Computed values

## In1 Mn1 O3 [P6₃cm], neutral O vacancy (V_O), site 4b at 1/3 2/3 0.48, O-rich
r2SCAN+U results
formation enthalpy: 3.6 eV

## La4 O7 Se3 Si2 [I4₁/amd], neutral La vacancy (V_La), site 16h at 0 0.01 0.33, La-rich
r²SCAN results
formation enthalpy: 9.0 eV

## SrP [P-62m], neutral P vacancy, site 2e at 0 0 0.31, P-rich
r2SCAN+rVV10 results
formation enthalpy: 2.5 eV

## Pd5 Y3 [Cmcm], neutral Pd vacancy (V_Pd), site 8g at 0.22 0.78 0.25, Pd-rich
r²SCAN results
formation enthalpy: 1.6 eV

## Ca4 Nb2 O9 [P2₁/c], neutral O vacancy (V_O), site 4e at 0.05 0.7 0.75, O-rich
r²SCAN results
formation enthalpy: 6.5 eV

## andalusite (Al₂SiO₅), neutral O vacancy (V_O), site 4g at 0.1 0.6 0, O-rich
r²SCAN results
formation enthalpy: 6.1 eV

## La2ZnPtO6 [P21/c], neutral Zn vacancy, Zn-rich
r²SCAN results
formation enthalpy: 4.2 eV

## Al1 Ga2 Zn9 [P4/mmm], neutral Zn vacancy (V_Zn), site 2e at 0 0.5 0.5, Zn-rich
r²SCAN results
formation enthalpy: 0.2 eV

## scheelite CaWO₄, neutral Ca vacancy (V_Ca), Ca-rich
r²SCAN results
formation enthalpy: 11.7 eV

## Ag2CdSnSe2S2 [Fmm2], neutral Sn vacancy, Sn-rich
r2SCAN+rVV10 results
remark: ends as Se on Sn's site beside a vacancy of Se
formation enthalpy: 4.0 eV

## Ce3 In1 [Pm3̄m], neutral Ce vacancy (V_Ce), Ce-rich
r²SCAN results
formation enthalpy: 1.5 eV

## C2 Co1 Y1 [Amm2], neutral Co vacancy (V_Co), Co-rich
r²SCAN results
formation enthalpy: 1.3 eV